{"formula": "Ge3Sn2SiN8", "sg": "Pm", "xc": "r2SCAN", "energy of mixing from Ge3Si3N8 and Ge3Sn3N8 in the Pm structure [meV/atom]": 13.68}